[HSE06 at r2SCAN's lattice] o-HfO2 in Pca2_1, magnesium replacing hafnium adjacent to carbon replacing oxygen, charge state +4, 4-fold coordinated O site, C1 symmetry: average distance between the defect C atom and 3 neighboring O atoms = 1.282 Å, average distance between the defect Mg atom and 3 neighboring O atoms = 1.913 Å